BaSr2Sn3O9 (space group P-3m1) / PBE+D3(BJ) / hole mass (harmonic mean over directions): 1.026 m_e